[ωB97M-V//r²SCAN+rVV10] β-PbF2(111), reaction Pb* + F* + HNMe2(g) → Pb(NMe2)* + HF(g) at a top Pb atom (originally bonded to 7 F), 1.35 nm² cell (remark: not checked against measurements; may include a rearrangement of the surface): reaction energy ΔE for taking up the ligand = 1.57 eV
[RPBE//r²SCAN+rVV10] CoCl2(10-14) with one added CoCl2 unit, reaction Co(NMe3)* + NMe3(g) → Co(NMe3)2* at the added Co atom (originally bonded to 4 Cl), 1.49 nm² cell (remark: not checked against measurements; its electronic state is in doubt): reaction energy ΔE for taking up the ligand = 0.15 eV
[r²SCAN+rVV10] F-covered bixbyite Y2O3(111) with 3.1 F atoms per nm², reaction YI2* + F* + HI(g) → YI3* + HF(g) at a top Y atom (originally bonded to 3 O and 3 F), 1.94 nm² surface cell (remark: not checked against measurements; a state may be metastable): reaction energy ΔE for taking up the ligand = 0.37 eV
[rev-vdW-DF2//r²SCAN+rVV10] fluorinated m-ZrO2(-111), F areal density 18.0 × 10¹⁴ cm⁻², reaction Zr(OH)3* + F* + H2O(g) → Zr(OH)4* + HF(g) at a top Zr atom (originally bonded to 6 F; already out on the surface, 6.4 Å from its lattice site), with surface reconstruction, 1.33 nm² surface cell (remark: not checked against measurements; a state may be metastable; includes a rearrangement of the surface; the surface has many rebuilt forms, and lower ones may exist; the surface is metastable, as it has a lower form): reaction energy ΔE for taking up the ligand = 0.04 eV
[ωB97M-V//r²SCAN+rVV10] CdF2(111) slab, reaction Cd(HCOO)* + F* + HCOOH(g) → Cd(HCOO)2* + HF(g) at a top Cd atom (originally bonded to 7 F), 1.50 nm² surface cell (remark: not checked against measurements; a state may be metastable): reaction energy ΔE for taking up the ligand = -0.27 eV
[RPBE//r²SCAN+rVV10] GaF3(01-12) surface at its five-coordinated site, reaction Ga* + F* + SiH4(g) → GaH* + SiH3F(g) at a top Ga atom (originally bonded to 5 F), 2.01 nm² surface cell (remark: not checked against measurements; a state may be metastable): reaction energy ΔE for taking up the ligand = -0.12 eV
[ωB97M-V//r²SCAN+rVV10] ScF3(100) surface at its five-coordinated site, reaction Sc* + CH3CN(g) → Sc(CH3CN)* at a top Sc atom (originally bonded to 5 F), 1.62 nm² surface cell (remark: not checked against measurements; includes a rearrangement of the surface): reaction energy ΔE for taking up the ligand = -1.57 eV
[RPBE//r²SCAN+rVV10] bare rutile GeO2(110), reaction Ge(HCOO)* + HCOOH(g) → Ge(HCOO)2* + H* (on O) at a top Ge atom (originally bonded to 5 O), 1.43 nm² cell (remark: not checked against measurements; a state may be metastable; sensitive to the slab's thickness): reaction energy ΔE for taking up the ligand = 0.90 eV